DFT results

crystal & symmetry & theory & volume per atom [Å³ per atom] \\
\hline
LiPd2Au9 & P-3m1 & r²SCAN & 16.7 \\